First-principles data

Task: estimate the ωB97X-D3(BJ) result for gaseous OsI3⁺ (triplet, cation of: osmium triiodide).
Answer: Os-I distance (center to ligand) 2.417 Å and I-Os-I angle 120 degrees

Q: What does ωB97X-D3(BJ) give for gaseous OsI (name: osmium monoiodide)?
A: The Os-I distance is 2.481 Å.